First-principles data

Crystal & Space group & Case & Theory & Remark & Result \\
\hline
C replacing O, plus added F, near the interface of an amorphous Al$_{2}$O$_{3}$ layer on amorphous InGaZnO$_{4}$ & - & within non-crystalline InGaZnO$_{4}$, 1.2 Å from interface no. 1 & HISS & one site in one model; includes a wider rearrangement of the stack; a nearby site is lower; a lower state of another sort isn't counted; not checked against measurements & binding energy of F relative to a free F atom (positive if bound), charge state +3 before and after binding 5.31 eV; energy released on binding a free F atom, with the Fermi level at the valence-band maximum of amorphous InGaZnO$_{4}$ 0.77 eV; binding energy of F relative to a free F atom (positive if bound), Fermi level at midgap of amorphous InGaZnO$_{4}$ 2.55 eV; fluorine binding energy (positive when bound, relative to the free atom) for E$_{F}$ at the bottom of the conduction band of amorphous InGaZnO$_{4}$ 4.32 eV \\
amorphous Al2O3 with 7.2 OH per nm² & - & reaction O-H* + Mo(NtBu)2(NMe2)2 → O-Mo(NtBu)2(NMe2)* + HNMe2 (Mo(NtBu)2(NMe2)2 = bis(tert-butylimido)bis(dimethylamido)molybdenum) at a full inhibitor layer of bis(dimethylamino)dimethylsilane (bound by SiMe2(NMe2)2 + H* → SiC4H12N* + C2H7N; 1.8 per nm²), 1.11 nm² cell & rev-vdW-DF2//r2SCAN+rVV10 & not checked against measurements; one patch of a glass that a learned potential made; the slab has a lower form & reaction energy to the adsorbed products, relative to the separated reactants 0.29 eV \\
amorphous TiO2 with 4.1 OH per nm² & - & reaction O-H* + HfCl4 → O-HfCl3* + HCl at a full inhibitor layer of ethanol (bound by EtOH + OH* → C2H5O* + H2O; 4.1 per nm²), less one molecule per cell,, 1.46 nm² cell & HSE06-D3(BJ)//r2SCAN+rVV10 & not checked against measurements; one patch of a glass that a learned potential made & reaction energy including product desorption, relative to the separated reactants -0.81 eV \\
carborundum (SiC) & P6$_{3}$mc, No. 186 & single Shockley fault with Zhdanov notation (3,1) on (0001), n-type 4H, Zhdanov symbol counted toward the Si-face, n = 2×10²⁰ cm⁻³ free carriers & HSE06 on r2SCAN geometries & not checked against measurements & fault energy per unit area -5.0 mJ/m² \\
reaction Rh(acac)(cod)* + H* → Rh(cod)* + Hacac* on Rh(111) precovered with 10.2 H per nm² & - & 1.57 nm² cell, Hacac: acetylacetone (enol), acac: acetylacetonate, cod: 1,5-cyclooctadiene & optB88-vdW//rev-vdW-DF2 & the same calculation in rev-vdW-DF2 missed its lab check on clean surfaces' barriers; the barrier may be too low, as DFT didn't follow the whole path; DFT didn't follow the whole path & E$_{TS}$ − E$_{IS}$, with the reactants adsorbed separately as the initial state 1.26 eV \\
In-Zn-O in the amorphous phase (In:Zn at. ratio 1:2) & - & In atom (bonded to 6 O; 3.69 Å from the defect) at an O vacancy holding one H (charge -1; as H on metal; the missing O was bonded to 2 In and 2 Zn; nearest metals Zn at 1.9 Å, Zn at 2.0 Å, In at 2.2 Å, In at 2.4 Å and Zn at 3.3 Å) & HSE06 on r2SCAN geometries & such values missed their lab check, which had only other elements; a learned potential made the glass; it may ionize in a larger cell; metals trap two of the electrons, and in HSE06 such forms are almost never as stable as charge +1 & quadrupole coupling constant C_Q of ¹¹⁵In 265 MHz \\
elementary step Rh(CH$_{3}$NC(CH$_{3}$)NCH$_{2}$)(CO)$_{2}$* → Rh(CO)$_{2}$* + CH$_{3}$NC(CH$_{3}$)NCH$_{2}$* over Al–Rh-terminated RhAl(110) & - & - & rev-vdW-DF2 & this method puts whole depositions too far uphill & reaction energy E$_{rxn}$, non-interacting separate adsorbates -0.69 eV \\
the gas-phase dissociative electron attachment e⁻ + GaFBr → GaF + Br⁻ & - & - & B2GP-PLYP-D3(BJ)//ωB97X-D3(BJ) & not checked against measurements & thermodynamic threshold (T = 0 K) -1.88 eV \\
monoclinic hafnium(IV) oxide & P2$_{1}$/c, No. 14 & substitutional Nb impurity at the Hf site, charge state +1 & DFT-HSE06 & - & on-site IFC of Nb (softest axis) 29.1 eV/Å²; on-site IFC of Nb (intermediate axis) 29.4 eV/Å²; on-site force constant of Nb along the stiffest direction 30.8 eV/Å² \\
hexagonal gallium mononitride & - & substitutional Mn impurity at the Ga site, neutral charge state, spin moment 4 μ$_{B}$, defect density 1×10²⁰ cm⁻³ & r2SCAN + T-matrix and Boltzmann transport & this method missed its lab check; leaves out scattering by the defect's spin or reorientation & average mass-only phonon-defect scattering rate at 1 THz 0.0020 ns⁻¹; average mass-only phonon-defect scattering rate at 1.5 THz 0.010 ns⁻¹; average mass-only phonon-defect scattering rate at 2 THz 0.034 ns⁻¹; average mass-only phonon-defect scattering rate at 3 THz 0.20 ns⁻¹; average mass-only phonon-defect scattering rate at 4 THz 0.96 ns⁻¹; average mass-only phonon-defect scattering rate at 6 THz 7.0 ns⁻¹ \\
zinc monosulfide (ZnS) & F-43m, No. 216 & intrinsic-type stacking fault on the (111) plane, ε$_{⊥}$ = +3% (tension positive), energies as enthalpies at the resulting constant normal stress & LDA on r2SCAN geometries & not checked against measurements & fault energy per unit area 9.5 mJ/m² \\
Pd single atom on pristine 1H-phase WSe$_{2}$ monolayer, free-standing & - & - & r2SCAN+rVV10 & this method missed its lab check & E$_{ads}$ at the most favorable site, referenced to the isolated atom, positive for binding 2.26 eV; energy at the penetration transition state, referenced to the free atom 1.55 eV; most favourable site energy per Pd atom relative to bulk Pd 2.18 eV; transition-state energy of through-layer migration, bulk palladium as reference 5.98 eV \\
one S atom on free-standing graphene with a divacancy & - & - & r2SCAN+rVV10 & barely checked against measurements & adsorption energy E$_{ads}$ at the most favourable site (referenced to the free atom, positive means bound) 6.10 eV \\
reaction Ru(Cp)* + H* → Ru* + CpH* on Ru/Si-terminated CsCl-type RuSi(110) & - & - & rev-vdW-DF2 & the saddle is only one stage's, and another may be higher; DFT didn't follow the whole path & Ru-C bond length in the transition state (breaking bond) 2.51 angstrom; r(C···H) of the newly forming bond in the transition structure 1.11 angstrom; magnitude of the TS imaginary frequency with the slab atoms held fixed 91 cm⁻¹; net Bader charge on the adsorbate in the activated complex -0.55 e; ΔZPE‡ (forward) 0.06 eV \\
tetragonal P42/nmc HfO$_{2}$ with La substituting 6.25% of the cation sites and F substituting 3.12% of the anion sites & - & fully relaxed, single Hf$_{30}$La$_{2}$O$_{62}$F$_{2}$ SQS & r2SCAN+rVV10 & not checked against measurements; the tetragonal cell is distorted, and is tetragonal only on average & arithmetic mean of the Voigt and Reuss bulk moduli 187 GPa; Hill-averaged shear modulus 42 GPa \\
gaseous SiH2(vinyl)⁻ & - & singlet, anion of: dihydrido(vinyl)silicon & ωB97X-D3(BJ) & - & centre-to-ligand Si–H distance 1.536 angstrom; centre-to-ligand Si–C distance 1.918 angstrom; smallest angle between Si–C and Si–H bonds at the same Si atom 97 °; maximum C–Si–H valence angle 98 °; angle between two Si–H bonds 97 ° \\